Computed values

| Compound | Case | Functional | Remark | Result |
|---|---|---|---|---|
| cleavage of adsorbed SiH₂I₂ to adsorbed SiHI₂ plus adsorbed H on Ni/Si-terminated NiSi(111) precovered to 1.9 dmap per nm² | 1.54 nm² cell, dmap: 1-dimethylamino-2-propoxide | r2SCAN+rVV10//rev-vdW-DF2 | the same calculation in rev-vdW-DF2 missed its lab check on clean surfaces' barriers; the layer has a lower arrangement that the search missed | forward activation barrier from the adsorbed reactant 0.06 eV; transition-state energy referenced to the vapour-phase reactant -0.96 eV |
| the reaction AlH3(N(CH3)3)* → AlH2(N(CH3)3)* + H* on Al/Ir-terminated IrAl(110) precovered with 2.9 PF3 per nm² | 1.02 nm² cell | r2SCAN+rVV10//rev-vdW-DF2 | the same calculation in rev-vdW-DF2 missed its lab check on clean surfaces' barriers; a bond is so stretched that an adsorbate may be little more than its pieces; it may split as it lands | forward activation barrier from the adsorbed reactant 0.16 eV |